When ScNiRu2B (space group P4/mmm, tetragonal) is calculated with r2SCAN, the saturation magnetic polarisation Js is 0.044 T and the DOS spin polarization at EF is 34 %.

When Gd2Pt (space group Pnma) is calculated with r2SCAN, the saturation magnetic polarisation Js is 2.30 T and the DOS spin polarization at EF is -15 %.